DFT results

| Formula | Space group | Theory | Result |
|---|---|---|---|
| NaClO4·H2O | Pna21 | the Bethe-Salpeter equation (on r²SCAN's bands) | Bethe-Salpeter binding energy Eb of the first singlet exciton 2.391 eV; E(first non-dark singlet) − E(S1) 178 meV; energy of the lowest singlet exciton relative to the lowest triplet 580.3 meV |
| TlTiF5 | Imma | r²SCAN | formation enthalpy -3.24 eV/atom |
| CsCoWCl6 | Pmma | r²SCAN+U+rVV10 | formation enthalpy -1.31 eV/atom |
| Sc2Fe3Si | P63/mmc | r²SCAN | formation enthalpy -0.43 eV/atom |
| BaV2O5(OH) | P1 | r²SCAN+U | formation enthalpy -2.49 eV/atom |
| LiCo2Ge4 | R-3m | r²SCAN | V/N 13.4 Å³/atom |
| Ta4WC3 | P63/mmc | r²SCAN | V/N 12.9 Å³/atom |
| P2TeO7 | P1 | r²SCAN | V/N 13.6 Å³/atom |